| crystal | symmetry | method | volume [Å³/atom] |
|---|---|---|---|
| ZrPd2 | Fddd, no. 70 | BEEF-vdW | 18 |